B in the W Σ17 (530)[001] symmetric tilt GB (bcc), one solute atom per 0.88 nm²
functional: r2SCAN
remark: only its sign was checked against measurements
Rice-Wang change in work of separation per solute atom, solute at its most stable site on either fracture surface (negative if embrittling): -0.05 eV
change in ideal work of separation per area, solute in its most stable free-surface site on either side: -0.01 J m⁻²

Zr at the (11-24)[1-100] symmetric tilt grain boundary in hcp Ru, one solute atom per 0.65 nm²
functional: RPBE
remark: only its sign in r2SCAN was checked against measurements
Rice-Wang change in work of separation per solute atom, solute at its most stable site on either fracture surface (negative if embrittling): -0.63 eV

phosphorus at the coincidence-site-lattice interface between copper (111) and tantalum-terminated rock-salt TaN(111), one solute atom per 0.72 nm², matched at 13:9 surface cells, rotated by 13.9°, TaN strained by -2.3% and -2.3%
functional: PBEsol
remark: the same calculation in r2SCAN missed its lab check; an idealized interface, with no sites tried inside the TaN; the partner has distorted; the conductor would break within itself first
Δ(2γ_int) per solute atom in the Rice-Wang model, solute on the TaN fracture surface (negative = embrittling): -1.29 eV

Ti on the Ni sublattice at the Σ7 (321)[$\bar{1}$11] symmetric tilt GB of CsCl-ordered NiAl, one solute atom per 0.92 nm²
functional: r2SCAN
remark: not checked against measurements
Rice-Wang change in work of separation per solute atom, solute at its most stable site on either fracture surface (negative if embrittling): 0.20 eV
change in ideal work of separation per area, solute in its most stable free-surface site on either side: 0.03 J m⁻²
ΔE$_{seg}$,surf vs substitutional site in bulk NiAl, most stable site on either fracture surface, negative if bound: -0.99 eV

Al substituting for Si at the coincidence interface of tetragonal WSi$_{2}$(110) with Si-terminated 3C-SiC(111), one solute atom per 0.71 nm², matched at 4:9 surface cells, rotated by 0.2°, SiC strained by -1.7% and -2.5%
functional: r2SCAN
remark: this method missed its lab check; an idealized interface, with no sites tried inside the SiC; includes a transfer of charge that parted faces wouldn't have
Δ(2γ_int) per solute atom in the Rice-Wang model, solute on the SiC fracture surface (negative = embrittling): 0.00 eV
ΔW$_{sep}$ (solute on the SiC fracture surface): 0.00 J m⁻²

F in an interstitial site of the (114) symmetric tilt grain boundary about [1$\bar{1}$0] in C11b WSi$_{2}$, one solute atom per 0.82 nm²
functional: r2SCAN
remark: not checked against measurements; on the faces it's nearly two separate defects
effect of solute on work of separation, per solute atom, Rice-Wang (positive = cohesion-enhancing, negative = embrittling), without solute rearrangement to other surface sites: -3.41 eV
change in ideal work of separation per area, solute remaining where cleavage leaves it: -0.67 J m⁻²
free-surface segregation energy of an interstitial solute in bulk WSi$_{2}$, solute at its post-cleavage position without relocation (negative if favourable): -6.89 eV

fcc Rh symmetric tilt Σ5 (310)/[001] GB with Nb solute, one solute atom per 0.91 nm²
functional: r2SCAN
remark: only its sign was checked against measurements
Rice-Wang change in work of separation per solute atom, solute at its most stable site on either fracture surface (negative if embrittling): -0.14 eV
change in ideal work of separation per area, solute in its most stable free-surface site on either side: -0.02 J m⁻²

interstitial F atom at the commensurate interface between the Si-terminated (111) surfaces of NiSi$_{2}$ and 3C-SiC, one solute atom per 1.13 nm², matched at 9:13 surface cells, rotated by 13.9°, SiC strained by 2.9% and 2.9%
functional: RPBE
remark: the same calculation in r2SCAN missed its lab check; an idealized interface, with no sites tried inside the SiC; the conductor would break within itself first
Δ(2γ_int) per solute atom in the Rice-Wang model, solute on the NiSi$_{2}$ fracture surface (negative = embrittling): -1.69 eV

Cu substituting for Si at the coincidence interface of Si-terminated CoSi2(111) with N-terminated WC-type TaN(0001), one solute atom per 0.86 nm², matched at 7:12 surface cells, rotated by 10.9°, TaN strained by -2.2% and -2.2%
functional: r2SCAN
remark: this method missed its lab check; an idealized interface, with no sites tried inside the TaN; a lower structure may exist; the clean interface may be only metastable; the conductor would break within itself first; the fracture surfaces are metastable
Δ(2γ_int) per solute atom in the Rice-Wang model, solute on the CoSi$_{2}$ fracture surface (negative = embrittling): 0.77 eV
ΔW$_{sep}$ (solute on the CoSi$_{2}$ fracture surface): 0.14 J m⁻²

N at the coincidence-site-lattice interface Ru(0001)/β-Si$_{3}$N$_{4}$(0001), one solute atom per 1.58 nm², matched at 25:3 surface cells, rotated by 30°, Si3N4 strained by 2.6% and 2.6%
functional: RPBE
remark: the same calculation in r2SCAN missed its lab check; an idealized interface, with no sites tried inside the Si3N4; the fracture surfaces are metastable; includes a transfer of charge that parted faces wouldn't have
Δ(2γ_int) per solute atom in the Rice-Wang model, solute on the Si$_{3}$N$_{4}$ fracture surface (negative = embrittling): 1.26 eV

Mg at the Mo(110)/TaN(0001) coincidence interface with Ta-terminated WC-type TaN, one solute atom per 1.05 nm², matched at 15:14 surface cells, rotated by 0.4°, TaN strained by 1.4% and -0.7%
functional: r2SCAN
remark: this method missed its lab check; an idealized interface, with no sites tried inside the TaN; the host has moments that may be an artifact
Rice-Wang change in work of separation per solute atom, solute on the Mo fracture surface (negative if embrittling): -1.19 eV
change in ideal work of separation per area, solute remaining on the Mo surface: -0.18 J m⁻²

Mo on a Ni site at the Σ5 (310)[001] symmetric tilt grain boundary of CaF2-type NiSi$_{2}$, one solute atom per 0.92 nm²
functional: r2SCAN
remark: not checked against measurements; may depend strongly on the coverage; the fracture surfaces are metastable; the cut leaves faces that lie above the crystal's plain ones
Rice-Wang change in work of separation per solute atom, solute at its most stable site on either fracture surface (negative if embrittling): -0.02 eV
change in ideal work of separation per area, solute in its most stable free-surface site on either side: 0.00 J m⁻²
ΔE$_{seg}$,surf vs substitutional site in bulk NiSi$_{2}$, most stable site on either fracture surface, negative if bound: -0.98 eV

S segregated to the coincidence interface between W(001) and TiN(001), one solute atom per 0.80 nm², matched at 8:9 surface cells, rotated by 45°, TiN strained by -0.2% and -0.2%
functional: RPBE
remark: the same calculation in r2SCAN missed its lab check; an idealized interface, with no sites tried inside the TiN
Δ(2γ_int) per solute atom in the Rice-Wang model, solute on the TiN fracture surface (negative = embrittling): 0.16 eV

Ti at the Ir/α-Al$_{2}$O$_{3}$ coincidence phase boundary, (111) plane of Ir against the Al-terminated (0001) plane of α-Al$_{2}$O$_{3}$, one solute atom per 0.77 nm², matched at 3:1 surface cells, rotated by 30°, Al2O3 strained by -1.1% and -1.1%
functional: PBEsol
remark: the same calculation in r2SCAN missed its lab check; an idealized interface, with no sites tried inside the Al2O3; the cell's two interfaces act on each other across the thin layer
Rice-Wang change in work of separation per solute atom, solute on the Ir fracture surface (negative if embrittling): 0.10 eV

Sn_Cu at the (112)[1$\bar{1}$0] symmetric tilt grain boundary in θ-CuAl$_{2}$, one solute atom per 0.83 nm²
functional: RPBE
remark: not checked against measurements; the fracture surfaces are metastable
Rice-Wang change in work of separation per solute atom, solute at its most stable site on either fracture surface (negative if embrittling): -1.84 eV